DFT results

bismuth antimonide (space group R3m), (11-20) surface, film 11.1 angstroms in thickness; PBEsol; surface energy γ: 0.46 J m⁻²
Ga₄InAlAs₆ (space group Cm), (0 1 0) surface, film 6.1 angstroms in thickness; PET-OMAD-S (machine-learned potential); surface energy γ: 0.63 J m⁻²
A15 trimolybdenum silicide, As_Si, substituted fraction x = 1/8; PBE (remark: doubtful: it includes the strain energy of another functional's geometry); energy of substitution: 1.16 eV
Ga₂AsCl (space group Pmn2₁); PBE+D4 (remark: doubtful: the cell's symmetry or starting geometry may have kept it from a lower structure); E_f: -0.44 eV atom⁻¹
NbTa₅ (space group P2/m), (1 0 0) surface, film 5.7 angstroms in thickness; r2SCAN+D3(BJ)-ATM; surface energy γ: 3.16 J m⁻²
hcp yttrium (space group P6₃/mmc), (0001) surface, film 13.9 angstroms in thickness; MEAM (force field); surface energy γ: 1.66 J m⁻²
RuVO₄ (space group P2₁/c); PBE (remark: doubtful: it includes the strain energy of another functional's geometry); E_f: -1.46 eV atom⁻¹
VNb₄Ta₃C₂N₆ (space group Cm); r2SCAN; average volume per atom: 10.7 Å³ per atom